Within PET-OMat-S+D3(BJ) (machine-learned potential), MgHgTe2 (P-4m2) (-0.5% biaxial strain in the (001) plane) is found to have an E_strain of 0.160 meV/atom and an avg. in-plane stress (+ = tension) of -0.150 GPa.
Within HSE06+D3(BJ), Te2Se (#160) (biaxially strained by +2.4% in the (0001) plane) is found to have a theoretical direct gap E_g,dir of 0.822 eV.
SnPtIrSc (#119) was studied in PET-MAD-S 1.6 (machine-learned potential) (remark: without LO-TO splitting), where its highest optical phonon frequency at Γ equals 270 cm-1.
Within PET-MAD-S 1.6 (machine-learned potential), NaCl-type magnesium selenide (-1.5% [111] uniaxial strain) is found to have a V/N of 20.3 Å^3/atom.
Within GGA-PBEsol, NbMo (#227) (cell parameters taken from TaNb) is found to have an electronic density of states near the Fermi level (within about 0.2 eV) of 0.756 states/eV per atom.
Within SevenNet-l3i5 (machine-learned potential), SrOs2O6 (P-31m) (+0.5% biaxial strain in the (0001) plane) is found to have a lowest optical phonon frequency at Γ (imaginary shown as negative) of 99.19 cm-1.
AlAu2Y2 (#65) was studied in GGA-PBEsol (remark: without LO-TO splitting), where its highest optical phonon frequency at Γ equals 292 cm-1.
In2La3Ge (#164) was studied in r²SCAN, where its density equals 6.814 g/cc, its average nearest-neighbor distance equals 3.264 angstrom, its lattice parameter a equals 5.453 angstrom, its c lattice constant equals 6.803 angstrom and its Ge-site bond length averaged over the 8 nearest neighbours equals 3.294 angstrom.
Within r2SCAN+rVV10, Ga2MnS2Se2 (#1) is found to have a maximum local spin moment of 4.342 μ_B.
Hf3CO2 (I4/mmm) was studied in rSCAN, where its ΔH_f equals -2.04 eV/atom.
Within r2SCAN-L, NbTaAg6S8 (#115) is found to have a theoretical energy gap of 1.80 eV.
Within HSE12+SOC, Ti3NbAl4 (Pm) is found to have a V/N of 16.0 Å^3/atom.
InScY2N4 (#123) (biaxially strained by +1.5% in the (001) plane) was studied in vdW-DF3-opt1, where its E_strain equals 6.335 meV/atom and its avg. in-plane stress (+ = tension) equals 5.075 GPa.
Within r²SCAN, Mg4Cd2S5Se (#160) is found to have a theoretical energy gap of 2.45 eV.
Al4S4IClBr2 (#1) was studied in r2SCAN+D3(BJ), where its V/N equals 27.1 Å^3/atom.
GaNiTa (#216) was studied in B1WC, where its theoretical energy gap equals 0.74 eV.
AgLiTe (#67) was studied in HSE, where its theoretical energy gap equals 2.64 eV.
B4Al2PSb5 (P3m1) was studied in r2SCAN+SOC, where its electronic density of states near the Fermi level (within about 0.4 eV) equals 0.114 states/eV per atom.
Within HSE, VLuSe4 (#88) is found to have a theoretical energy gap of 0.78 eV.
Within r²SCAN, FeHf4 (#87) (6 GPa) is found to have a net spin moment of 0.07 μ_B/atom.
Within r²SCAN, MnCd2S3 (#186) (cell parameters taken from Cd2ZnS3) is found to have a maximum local spin moment of 4.394 μ_B.
AlSc2N3 (#47) was studied in DFT-LDA (remark: doubtful: the gap is so narrow that the bands may be inverted), where its electron band mass equals 0.17 m0.
Within r2SCAN+rVV10, ordered Sr0.5Ca0.5Sb2 (#2) (biaxially strained by -1% in the (001) plane) is found to have a theoretical energy gap of 0.00 eV.
Within r²SCAN, SnLi2GeSe4 (#8) is found to have an electron band mass of 0.44 m0.